Calculated properties

compound & system & theory & remark & electromechanical coupling coefficient k_t² [%] \\
\hline
wurtzite Al0.75Sc0.25N with Be on 8.33% of the cation sites and O on 8.33% of the anion sites & stress-free, one quasi-random Al32Sc12Be4N44O4 cell & PBEsol & the same calculation in r2SCAN+rVV10 missed its lab check & 21.1 \\
w-AlN:In with In at 25% of cation sites, located in every other (0001) cation plane & stress-free, Al36In12N48 cell & LDA & the same calculation in r2SCAN+rVV10 missed its lab check & 4.8 \\
B-doped wurtzite GaN with B on 8.33% of cation sites & stress-free, one quasi-random Ga44B4N48 cell & PBEsol & not checked against measurements & 0.9 \\
AlN (wurtzite), Zn content 8.33% and Ta content 4.17% of cation sites & stress-free, one quasi-random Al42Zn4Ta2N48 cell & HSE06 & the same calculation in r2SCAN+rVV10 missed its lab check & 7.8 \\